Calculated properties

amorphous HfO2 surface with an OH density of 6.7 nm⁻², benzoic acid adsorbed, A = 1.19 nm² per cell; transition-state theory on optB88-vdW//r²SCAN+rVV10 (remark: not checked against measurements; one patch of a glass that a learned potential made); Arrhenius desorption activation energy of the intact molecule at 250 °C: 1.67 eV; lg(k_des/s⁻¹), molecular desorption, T = 150 °C: -1.3; lg(k_des/s⁻¹), molecular desorption, T = 250 °C: 2.5; lg(k_des/s⁻¹), molecular desorption, T = 350 °C: 5.1; lg(k_des/s⁻¹), molecular desorption, T = 450 °C: 6.9
pristine W(110), (cyclopentadienyl)tris(dimethylamido)hafnium adsorbed on a full inhibitor layer of benzenethiol (bound by PhSH → C6H5* + S* + ½ H2; 2.0 per nm²), less one molecule per cell,, A = 1.48 nm² per cell; transition-state theory on r²SCAN+rVV10 (remark: not checked against measurements; with estimated vibrations); Arrhenius desorption activation energy of the intact molecule at 250 °C: 1.86 eV; log10(A_des / s⁻¹) for molecular desorption at 250 °C: 24.0; lg(k_des/s⁻¹), molecular desorption, T = 150 °C: 1.8; lg(k_des/s⁻¹), molecular desorption, T = 250 °C: 6.0; lg(k_des/s⁻¹), molecular desorption, T = 350 °C: 8.9
pristine Ru(0001), tetrakis(dimethylamido)hafnium adsorbed on a full inhibitor layer of hexafluoroacetylacetone (enol) (bound by Hhfac → C5HO2F6* + ½ H2; 2.5 per nm²), less one molecule per cell,, A = 1.57 nm² per cell; transition-state theory on optB88-vdW//r²SCAN+rVV10 (remark: not checked against measurements; with estimated vibrations); Arrhenius desorption activation energy of the intact molecule at 250 °C: 1.79 eV; lg(k_des/s⁻¹), molecular desorption, T = 150 °C: 2.2; lg(k_des/s⁻¹), molecular desorption, T = 250 °C: 6.3; lg(k_des/s⁻¹), molecular desorption, T = 350 °C: 9.1
amorphous SiO2 surface with an OH density of 4.1 nm⁻², Mo(CO)6 adsorbed on a full inhibitor layer of benzotriazole (bound by benzotriazole + OH* → C6H4N3* + H2O; 2.1 per nm²), less one molecule per cell,, A = 1.45 nm² per cell; transition-state theory on ωB97M-V//r²SCAN+rVV10 (remark: not checked against measurements; one patch of a glass that a learned potential made; the reference layer relaxed to a lower form; the slab has a lower form; with estimated vibrations); Arrhenius desorption activation energy of the intact molecule at 250 °C: 0.52 eV; lg(k_des/s⁻¹), molecular desorption, T = 150 °C: 10.2; lg(k_des/s⁻¹), molecular desorption, T = 250 °C: 11.4; lg(k_des/s⁻¹), molecular desorption, T = 350 °C: 12.2
pristine (100) surface of TiN, HfI4 adsorbed, A = 1.16 nm² per cell; transition-state theory on r²SCAN+rVV10 (remark: not checked against measurements); Arrhenius desorption activation energy of the intact molecule at 250 °C: 3.81 eV; log10(A_des / s⁻¹) for molecular desorption at 250 °C: 18.5; lg(k_des/s⁻¹), molecular desorption, T = 150 °C: -26.9; lg(k_des/s⁻¹), molecular desorption, T = 250 °C: -18.2; lg(k_des/s⁻¹), molecular desorption, T = 350 °C: -12.3; lg(k_des/s⁻¹), molecular desorption, T = 450 °C: -8.1
pristine Mo(110), MoCl5 adsorbed on a full inhibitor layer of butylphosphonic acid (bound by BuPO3H2 → PC4H10O3* + ½ H2; 5.9 per nm²), A = 1.54 nm² per cell; transition-state theory on rev-vdW-DF2//r²SCAN+rVV10 (remark: not checked against measurements; each molecule is taken to wait as the bound ion; the adsorbed precursor is ionized, so this holds only at about one per cell; with estimated vibrations); Arrhenius desorption activation energy of the intact molecule at 400 °C: 1.17 eV; lg(k_des/s⁻¹), molecular desorption, T = 250 °C: 5.5; lg(k_des/s⁻¹), molecular desorption, T = 400 °C: 8.1; lg(k_des/s⁻¹), molecular desorption, T = 550 °C: 9.6
a-Si3N4 surface bearing 4.3 NH2 groups and 4.3 NH groups per nm², dichlorobis(cyclopentadienyl)hafnium adsorbed on a full inhibitor layer of acetic acid (bound by AcOH + NH2* → C2H3O2* + NH3; 4.3 per nm²), less one molecule per cell,, A = 1.16 nm² per cell; transition-state theory on ωB97M-V//r²SCAN+rVV10 (remark: not checked against measurements; one patch of a glass that a learned potential made; the slab has a lower form; with estimated vibrations); Arrhenius desorption activation energy of the intact molecule at 250 °C: 1.09 eV; lg(k_des/s⁻¹), molecular desorption, T = 150 °C: 4.6; lg(k_des/s⁻¹), molecular desorption, T = 250 °C: 7.1; lg(k_des/s⁻¹), molecular desorption, T = 350 °C: 8.8
amorphous Al2O3 with 7.2 OH per nm², GeH4 adsorbed, 1.11 nm² cell; transition-state theory on HSE06-D3(BJ)//r²SCAN+rVV10 (remark: not checked against measurements; includes a surface proton's move; one patch of a glass that a learned potential made; the slab has a lower form); Arrhenius desorption activation energy of the intact molecule at 250 °C: 0.38 eV; lg(k_des/s⁻¹), molecular desorption, T = 150 °C: 9.9; lg(k_des/s⁻¹), molecular desorption, T = 250 °C: 10.8; lg(k_des/s⁻¹), molecular desorption, T = 350 °C: 11.4; lg(k_des/s⁻¹), molecular desorption, T = 450 °C: 11.8
AlN(0001), with NH2 on three in four of the top Al atoms and NH3 on the rest, bis(acetylacetonato)dicarbonylruthenium adsorbed, 1.00 nm² cell; transition-state theory on ωB97M-V//r²SCAN+rVV10 (remark: not checked against measurements; crowded by its periodic images; the polar slab has an unscreened field); Arrhenius desorption activation energy of the intact molecule at 250 °C: 0.72 eV; lg(k_des/s⁻¹), molecular desorption, T = 150 °C: 10.6; lg(k_des/s⁻¹), molecular desorption, T = 250 °C: 12.3
hydroxylated m-ZrO2(-111), bridging OH coverage 4.5 nm⁻², bis(ethylcyclopentadienyl)ruthenium adsorbed on a full inhibitor layer of acetylacetone (enol) (bound by Hacac + OH* → C5H7O2* + H2O; 3.0 per nm²), A = 1.33 nm² per cell; transition-state theory on HSE06-D3(BJ)//r²SCAN+rVV10 (remark: not checked against measurements; with estimated vibrations); Arrhenius desorption activation energy of the intact molecule at 250 °C: 0.59 eV; lg(k_des/s⁻¹), molecular desorption, T = 150 °C: 11.2; lg(k_des/s⁻¹), molecular desorption, T = 250 °C: 12.6
amorphous TiO2 surface with an OH density of 4.1 nm⁻², HfCl4 adsorbed on a full inhibitor layer of (dimethylamino)trimethylsilane (bound by SiMe3(NMe2) + H* → SiC3H9* + C2H7N; 3.4 per nm²), less one molecule per cell,, A = 1.46 nm² per cell; transition-state theory on rev-vdW-DF2//r²SCAN+rVV10 (remark: not checked against measurements; one patch of a glass that a learned potential made; with estimated vibrations); Arrhenius desorption activation energy of the intact molecule at 250 °C: 1.34 eV; lg(k_des/s⁻¹), molecular desorption, T = 150 °C: 2.5; lg(k_des/s⁻¹), molecular desorption, T = 250 °C: 5.6; lg(k_des/s⁻¹), molecular desorption, T = 350 °C: 7.6
amorphous MoO3 with 4.1 OH/nm² (model of the native oxide on Mo), tetrakis(tert-butoxo)hafnium adsorbed, A = 1.46 nm² per cell; transition-state theory on ωB97M-V//r²SCAN+rVV10 (remark: not checked against measurements; one patch of a glass that a learned potential made); Arrhenius desorption activation energy of the intact molecule at 250 °C: 1.25 eV; lg(k_des/s⁻¹), molecular desorption, T = 150 °C: 8.1; lg(k_des/s⁻¹), molecular desorption, T = 250 °C: 11.0; lg(k_des/s⁻¹), molecular desorption, T = 350 °C: 12.9
pristine Cu(111), MoO2Cl2 adsorbed on a full inhibitor layer of acetylacetone (enol) (bound by Hacac → C5H7O2* + ½ H2; 2.7 per nm²), A = 1.48 nm² per cell; transition-state theory on r²SCAN+rVV10 (remark: not checked against measurements; the adsorbed precursor is ionized, so this holds only at about one per cell; with estimated vibrations); Arrhenius desorption activation energy of the intact molecule at 400 °C: 0.59 eV; log10(A_des / s⁻¹) for molecular desorption at 400 °C: 16.4; lg(k_des/s⁻¹), molecular desorption, T = 250 °C: 10.8; lg(k_des/s⁻¹), molecular desorption, T = 400 °C: 12.0; lg(k_des/s⁻¹), molecular desorption, T = 550 °C: 12.8